Calculated properties

Crystal & Symmetry & Case & Functional & Remark & Result \\
\hline
SnMgAu$_2$Sr & I$\bar{4}$m2 & using the SrAu$_2$ZnSn cell parameters & r²SCAN+SOC & - & density of states within about 0.2 eV of the Fermi level 0.504 states/eV per atom \\
Ga$_2$AuPt$_3$Mg$_4$ & C2 & - & WC & - & density of states within about 0.2 eV of the Fermi level 0.323 states/eV per atom \\
GaCuPdIr & F$\bar{4}$3m & biaxially strained by -2% in the (001) plane & rev-vdW-DF2 & - & density of states within about 0.2 eV of the Fermi level 0.338 states/eV per atom; mean Fermi velocity 5.926 10⁵ m/s; energy relative to the unstrained cell 5.068 meV/atom; mean in-plane stress, positive in tension -2.531 GPa \\
AuZn5 & P-62m & -1% biaxial strain in the (0001) plane & DFT (PBEsol) & - & density of states within about 0.2 eV of the Fermi level 0.202 states/eV per atom; energy relative to the unstrained cell 1.974 meV/atom; mean in-plane stress, positive in tension -1.889 GPa \\
RhZr$_2$Ge & P2$_1$/m & - & hybrid DFT (HSE06) & - & density of states within about 0.2 eV of the Fermi level 0.579 states/eV per atom \\
AlTiRu & I4mm & under +2.25% shear between [110] and [001] & HSE12 & - & density of states within about 0.2 eV of the Fermi level 0.144 states/eV per atom; spin polarisation near the Fermi level 99.65 %; largest spin moment on one atom 0.710 μB \\
SnNiZr$_2$ & P2$_1$/m & - & DFT (r2SCAN) & - & density of states within about 0.2 eV of the Fermi level 0.823 states/eV per atom \\
Y3TiN4 & Cmmm & on the lattice of Y3ZrN4 & r²SCAN+rVV10 & - & density of states within about 0.2 eV of the Fermi level 0.225 states/eV per atom \\
IrRhAl2 & Cmme & - & DFT (r2SCAN) & - & density of states within about 0.2 eV of the Fermi level 0.469 states/eV per atom \\
Ni$_2$MnGd$_2$ & Immm & - & DFT (PBEsol) & - & density of states within about 0.2 eV of the Fermi level 0.975 states/eV per atom; spin polarisation near the Fermi level 14.11 %; shear modulus (Hill average) 24.57 GPa; Young's modulus (Hill average) 67.56 GPa; largest spin moment on one atom 7.180 μB; Poisson's ratio (Hill average) 0.375 \\
CuRuLa$_2$C & P4/mmm & - & DFT (r2SCAN) & - & density of states within about 0.2 eV of the Fermi level 0.504 states/eV per atom; Drude plasma energy (mean over directions) 4.306 eV; Drude plasma energy (in the basal plane) 3.722 eV; Drude plasma energy (along c) 5.283 eV; resistivity times mean free path, ρλ (mean over directions) 15.49 10⁻¹⁶ Ω m²; resistivity times mean free path, ρλ (in the basal plane) 19.48 10⁻¹⁶ Ω m² \\
ordered Ti$_{0.5}$Hf$_{0.5}$B & Amm2 & - & DFT (PBEsol) & - & density of states within about 0.2 eV of the Fermi level 0.578 states/eV per atom; mean Fermi velocity 3.630 10⁵ m/s; shear modulus (Hill average) 177.5 GPa; Young's modulus (Hill average) 414.4 GPa; Drude plasma energy (mean over directions) 4.621 eV; resistivity times mean free path, ρλ (mean over directions) 10.36 10⁻¹⁶ Ω m² \\
Cu$_3$Si$_2$ & R$\bar{3}$m & - & optB88-vdW & - & density of states within about 0.2 eV of the Fermi level 0.269 states/eV per atom \\
ReLaSi$_2$ & Cmcm & using the LaMnSi$_2$ cell parameters & hybrid DFT (HSE06) & - & density of states within about 0.2 eV of the Fermi level 0.356 states/eV per atom \\
Ti$_2$ZrN & Cmmm & using the ZrTi$_2$O cell parameters & hybrid DFT (HSE06) & - & density of states within about 0.2 eV of the Fermi level 0.287 states/eV per atom; mean Fermi velocity 5.081 10⁵ m/s \\
Ni3Sn & P63/mmc & - & r²SCAN+SOC & - & density of states within about 0.2 eV of the Fermi level 0.566 states/eV per atom \\
AgYAs & P$\bar{6}$m2 & using the YPdAs cell parameters & DFT (PBEsol) & - & density of states within about 0.2 eV of the Fermi level 0.523 states/eV per atom; mean Fermi velocity 4.656 10⁵ m/s; Drude plasma energy (mean over directions) 4.135 eV; Drude plasma energy (in the basal plane) 4.107 eV; Drude plasma energy (along c) 4.190 eV; resistivity times mean free path, ρλ (mean over directions) 14.45 10⁻¹⁶ Ω m² \\
GaYH$_6$ & R$\bar{3}$m & - & DFT-LDA & - & density of states within about 0.2 eV of the Fermi level 0.106 states/eV per atom \\
FeTa$_5$ & P4/mmm & biaxially strained by -2.4% in the (100) plane & DFT (PBEsol) & - & density of states within about 0.2 eV of the Fermi level 0.849 states/eV per atom; spin polarisation near the Fermi level 3.99 %; largest spin moment on one atom 0.757 μB; energy relative to the unstrained cell 15.14 meV/atom; mean in-plane stress, positive in tension -6.208 GPa \\
Pt2CuAl & Pmmm & - & DFT (r2SCAN) & - & density of states within about 0.2 eV of the Fermi level 0.224 states/eV per atom; mean Fermi velocity 8.912 10⁵ m/s; Drude plasma energy (mean over directions) 6.401 eV; resistivity times mean free path, ρλ (mean over directions) 12.21 10⁻¹⁶ Ω m² \\
NbTiSiGe & Pmm2 & - & HSE03 & doubtful & density of states within about 0.2 eV of the Fermi level 0.454 states/eV per atom; mean Fermi velocity 5.578 10⁵ m/s \\
AlPd$_2$Mg$_2$ & Immm & - & DFT (PBEsol) & - & density of states within about 0.2 eV of the Fermi level 0.373 states/eV per atom; shear modulus (Hill average) 35.50 GPa; Young's modulus (Hill average) 94.44 GPa; Poisson's ratio (Hill average) 0.330; longitudinal speed of sound in a polycrystal 5.012 km/s; transverse speed of sound in a polycrystal 2.523 km/s \\
Pt$_3$Ru$_5$ & Amm2 & - & DFT (PBEsol) & - & density of states within about 0.2 eV of the Fermi level 1.279 states/eV per atom; shear modulus (Hill average) 129.9 GPa; Young's modulus (Hill average) 343.8 GPa; Poisson's ratio (Hill average) 0.324; longitudinal speed of sound in a polycrystal 5.540 km/s; transverse speed of sound in a polycrystal 2.830 km/s \\
ScPdGa & P-6m2 & - & DFT (PBEsol) & - & density of states within about 0.2 eV of the Fermi level 0.577 states/eV per atom; mean Fermi velocity 4.480 10⁵ m/s; shear modulus (Hill average) 42.58 GPa; Young's modulus (Hill average) 113.5 GPa; elastic constant C11 219.6 GPa; elastic constant C12 132.6 GPa \\